First-principles data

r2SCAN+rVV10 predicts that Cs3Bi3NpSe8 (R-3m) has a largest spin moment within a sphere of 3.07 μB.
r2SCAN gives Sr2Tc2Si2C (No. 12) a mean Bader basin volume (Sr) of 18.9 Å³, a mean Bader basin volume (Tc) of 20.8 Å³, a mean Bader basin volume (Si) of 24.0 Å³ and a mean Bader basin volume (C) of 15.4 Å³.
HSE06 gives NaBiMnF6 (P-31c) a sizes of the largest moments within atomic spheres (Mn) of 4.27 μB.
r2SCAN+rVV10 predicts that VSe4At (C2/c) has a nearest neighbours (Se–Se) of 2.33 Å, a nearest neighbours (V–Se) of 2.55 Å and a nearest neighbours (At–At) of 3.24 Å.
r2SCAN gives NbAgGa2 (No. 123) a reflectance (450 nm) of 47 %, a reflectance (550 nm) of 45 %, a reflectance (633 nm) of 45 % and a reflectance (650 nm) of 46 %.
r2SCAN gives Nb6VIn (No. 200) a magnetic moment of 0.14 μB/atom.
r2SCAN gives Ba3TaNb4O15 (No. 127) a formation energy of -3.15 eV/atom.
r2SCAN predicts that NiCr2S4 (No. 12) has a mean spins with what they induce (Ni) of 1.67 μB and a mean spins with what they induce (Cr) of 2.8 μB.
r2SCAN+rVV10 predicts that K6ZnS4 (No. 186) has an electron mass (in the ab plane) of 0.41 m_e and an electron mass (along c) of 0.51 m_e.
r2SCAN gives Y3PtSn3 (No. 12) a plasma frequency of 2.44 eV, a rms Fermi velocity of 3.28 ×10⁵ m/s, a resistivity times mean free path of 29.6 ×10⁻¹⁶ Ω m², a lowest plasma frequency of 1.95 eV, a highest plasma frequency of 2.70 eV and a resistivity times mean free path along best axis of 23.3 ×10⁻¹⁶ Ω m².
r2SCAN predicts that MnNi4Ga (No. 12) has a mean Bader charge (Mn) of 0.65 e, a mean Bader charge (Ni) of -0.23 e and a mean Bader charge (Ga) of 0.28 e.
r2SCAN predicts that Na2PbMgF6 (No. 146) has a mean Bader basin volume (Na) of 8.2 Å³, a mean Bader basin volume (Pb) of 22.0 Å³, a mean Bader basin volume (Mg) of 4.6 Å³ and a mean Bader basin volume (F) of 16.2 Å³.
r2SCAN+U predicts that Ag3PuF8 (No. 12) has a mean Bader basin volume (Ag) of 17.3 Å³, a mean Bader basin volume (Pu) of 15.3 Å³ and a mean Bader basin volume (F) of 13.1 Å³.
r2SCAN gives Sr2MnUS5 (No. 36) a band centre from the valence band top (filled shells, S 3p) of -2.92 eV.
r2SCAN+rVV10 predicts that Cs2UNp2S6 (No. 12) has a magnetisation of 0.33 T.
r2SCAN gives Nb3CuAl3Si2 (No. 189) an elastic constant (C11) of 271 GPa, an elastic constant (C12) of 130 GPa, an elastic constant (C13) of 124 GPa, an elastic constant (C33) of 260 GPa and an elastic constant (C44) of 109 GPa.